DFT results

r²SCAN+rVV10 gives an orthorhombic (Pca2_1) Hf0.5Zr0.5O2(001) ferroelectric capacitor with Ti-terminated TiN(111) electrodes at zero bias (8 cation planes thick, ordered alloy, rock-salt TiN strained to fit the film, abrupt single-domain model, polarization counted from cubic fluorite, with Ru in place of the metal of the electrode's first plane at its top interface, polarized away from the top interface, at the interface that the polarization points away from) (remark: not checked against measurements; the film became distorted at an interface; the film reconstructed here) a N_contacts/A for Hf(film)–Ru(electrode) of 10.1 per nm², a shortest contact distance between film Hf and electrode Ru atoms of 2.80 Å and a mean interfacial bond length between film Hf and electrode Ru of 3.26 Å. r²SCAN+rVV10 gives a shorted FeCAP made of (111)-oriented Pca21 Hf0.5Zr0.5O2 and Ru(0001) electrodes (6 cation planes thick, ordered alloy, hcp Ru strained to fit the film, abrupt single-domain model, polarization counted from cubic fluorite, with Sn in place of all the outermost cations at its top interface, polarized away from the top interface, at the interface that the polarization points toward) (remark: not checked against measurements; the film became distorted at an interface) a N_contacts/A for Hf(film)–Ru(electrode) of 13.3 per nm², a shortest contact distance between film Hf and electrode Ru atoms of 3.03 Å and a mean interfacial bond length between film Hf and electrode Ru of 3.33 Å.